TiCl$_4$ adsorbate on hydroxylated α-phase Al$_2$O$_3$(1-102) with surface densities of 4.1 nm⁻² terminal OH and 4.1 nm⁻² bridging OH, molecular adsorbate, areal density 0.82 nm⁻² by RPBE-D3//r2SCAN+rVV10 (remark: not checked against measurements; a bond of the surface opens) -> ΔE$_{ads}$ (negative means binding) -2.11 eV
SiMeCl3 adsorbed on amorphous HfO2 with 6.7 OH per nm², molecular adsorbate, areal density 0.84 nm⁻² by rev-vdW-DF2//r2SCAN+rVV10 (remark: not checked against measurements; one small patch, and a learned potential made the glass; at best metastable, as a reacted form is lower in r2SCAN+rVV10; a bond of the surface opens) -> ΔE$_{ads}$ (negative means binding) -0.90 eV
CH$_2$CO adsorbed on the Ru (0001) facet by optB88-vdW//rev-vdW-DF2 (remark: the same calculation in rev-vdW-DF2 missed its lab check) -> binding energy to the surface (negative if bound) -2.00 eV, E$_f$ [CH$_4$(g)/H$_2$O(g)/H$_2$(g) reference] 1.78 eV
B2H6 adsorbed on dried amorphous SiO2, with strained, exposed Si and 1.4 free OH per nm², coverage 0.69 per nm², intact by r2SCAN+rVV10 (remark: this method missed its lab check; one small patch, and a learned potential made the glass; the surface is metastable, as it has a lower form) -> ΔE$_{ads}$ (negative means binding) -0.38 eV
adsorbed cyclo[CH(SiI$_3$)CHCHCHCH] on C54-phase TiSi$_2$(111) (Si termination) by r2SCAN+rVV10//rev-vdW-DF2 (remark: the same calculation in rev-vdW-DF2 missed its lab check) -> binding energy to the surface (negative if bound) -0.98 eV, formation energy w.r.t. HI(g) + SiH$_4$(g) + CH$_4$(g) + H$_2$(g) 3.51 eV
CH3CCH adsorbed on N/Ti-terminated TiN(100) by RPBE//rev-vdW-DF2 (remark: the same calculation in rev-vdW-DF2 missed its lab check) -> binding energy to the surface (negative if bound) 0.21 eV, formation energy w.r.t. CH$_4$(g) + H$_2$(g) 5.17 eV
MeOH adsorbed on bare β-Ga2O3(010), molecular adsorbate, areal density 0.73 nm⁻² by ωB97M-V//r2SCAN+rVV10 (remark: the surface is metastable, as it has a lower form) -> ΔE$_{ads}$ (negative means binding) -1.85 eV
H$_2$S/monoclinic ZrO$_2$(-111) adsorption system, bare surface, molecular adsorbate, areal density 0.75 nm⁻² by RPA@PBEsol//r2SCAN+rVV10 (remark: not checked against measurements; at best metastable, as a reacted form is lower in r2SCAN+rVV10) -> ΔE$_{ads}$ (negative means binding) -0.68 eV
clean AlN(10-10) with adsorbed OH, molecular adsorbate, areal density 1.08 nm⁻² by r2SCAN+rVV10 (remark: not checked against measurements) -> ΔE$_{ads}$ (negative means binding) -3.53 eV
Al(CH$_3$)$_2$Cl adsorbed on the Cu (111) facet by optB88-vdW//rev-vdW-DF2 (remark: the same calculation in rev-vdW-DF2 missed its lab check) -> binding energy to the surface (negative if bound) -1.09 eV, formation energy relative to Al(s), CH$_4$(g), HCl(g) and H$_2$(g) -1.16 eV
SiH3(NEt2) adsorbed on a free monolayer of MoS2, molecular adsorbate, areal density 0.72 nm⁻² by ωB97M-V//r2SCAN+rVV10 (remark: not checked against measurements) -> ΔE$_{ads}$ (negative means binding) -0.63 eV
SiH$_2$Cl$_2$/α-MoO$_3$(010) (clean surface), molecular adsorbate, areal density 0.77 nm⁻² by RPBE-D3//r2SCAN+rVV10 (remark: not checked against measurements; at best metastable, as a reacted form is lower in r2SCAN+rVV10) -> ΔE$_{ads}$ (negative means binding) -0.27 eV
HexSH adsorbed on β-Si3N4(0001) with 6.0 NH2 and 6.0 NH per nm², coverage 0.67 per nm², intact by rev-vdW-DF2//r2SCAN+rVV10 (remark: not checked against measurements) -> ΔE$_{ads}$ (negative means binding) -0.55 eV
benzene adsorbed on bare NiSi(010), in the setting Pnma, whose b is the shortest axis, molecular adsorbate, areal density 0.89 nm⁻² by rev-vdW-DF2 (remark: not checked against measurements; may include a relaxation of the slab itself; the thin slab distorts; the surface is metastable, as it has a lower form) -> ΔE$_{ads}$ (negative means binding) -1.19 eV
EtCpH on Ir(211), EtCpH: 1-ethylcyclopentadiene by rev-vdW-DF2 (remark: this method missed its lab check) -> binding energy to the surface (negative if bound) -3.48 eV, formation energy w.r.t. CH$_4$(g) + H$_2$(g) 3.62 eV
Ta(NMe2)5 adsorbed on hydroxylated bixbyite Y2O3(111), with 3.1 bridging OH per nm², molecular adsorbate, areal density 0.52 nm⁻² by rev-vdW-DF2//r2SCAN+rVV10 (remark: not checked against measurements) -> ΔE$_{ads}$ (negative means binding) -0.79 eV
Ta(NMe2)5 adsorbed on bare Ge(100), with buckled dimers (p(2×2)), molecular adsorbate, areal density 0.78 nm⁻² by RPBE-D3//r2SCAN+rVV10 (remark: the same calculation in r2SCAN+rVV10 missed its lab check; partly dissociated, with a bond stretched by over 18%; at best metastable, as a reacted form is lower in r2SCAN+rVV10) -> ΔE$_{ads}$ (negative means binding) -1.03 eV
H$_2$ adsorbed on Rh(111) with an O precoverage of 11.9 nm⁻², slab cell with a surface area of 1.01 nm² by optB88-vdW//rev-vdW-DF2 (remark: the same calculation in rev-vdW-DF2 missed its lab check on clean surfaces) -> binding energy to the surface (negative if bound) -0.07 eV
MoOBr$_2$ adsorbed on the Mo (110) facet by rev-vdW-DF2 (remark: this method missed its lab check; some starts fell apart, so it may be short-lived) -> binding energy to the surface (negative if bound) -5.26 eV, formation energy relative to Mo(s), HBr(g), H$_2$O(g) and H$_2$(g) -4.33 eV
MoF$_6$ on O-precovered W(110) (half monolayer, threefold hollows, 2×1 periodicity), molecular adsorbate, areal density 0.88 nm⁻² by vdW-DF2 (remark: not checked against measurements; at best metastable, as a reacted form is lower in r2SCAN+rVV10) -> ΔE$_{ads}$ (negative means binding) -1.56 eV
NiCp2 adsorbed on Si-terminated NiSi2(111) by rev-vdW-DF2 (remark: this method missed its lab check) -> binding energy to the surface (negative if bound) -1.22 eV, formation energy referenced to solid Ni and gas-phase CH$_4$ and H$_2$ 11.69 eV
SiH3(NEt2) adsorbed on bare anatase TiO2(101), coverage 0.86 per nm², intact by ωB97M-V//r2SCAN+rVV10 (remark: not checked against measurements) -> ΔE$_{ads}$ (negative means binding) -1.11 eV
adsorbed Si$_2$H$_6$ on the clean p(2×2)-reconstructed Si$_{0.5}$Ge$_{0.5}$(100) surface with buckled dimers, molecular adsorbate, areal density 0.82 nm⁻² by rev-vdW-DF2//r2SCAN+rVV10 (remark: the same calculation in r2SCAN+rVV10 missed its lab check; one random arrangement of the alloy; at best metastable, as a reacted form is lower in r2SCAN+rVV10) -> ΔE$_{ads}$ (negative means binding) -0.54 eV
ZrCl4 adsorbed on hydroxylated hexagonal La2O3(0001), with 10.0 OH per nm², coverage 0.83 per nm², intact by ωB97M-V//r2SCAN+rVV10 (remark: not checked against measurements; one of several forms of this termination; the surface is metastable, as it has a lower form; a bond of the surface opens) -> ΔE$_{ads}$ (negative means binding) -4.01 eV